DFT results

According to PBEsol+U, hexagonal GdZnTl (space group #194) (remark: doubtful) has an electronic DOS in a window of about ±0.2 eV centered on the Fermi energy of 0.467 states/eV per atom and a degree of spin polarisation around EF of -16.31 %.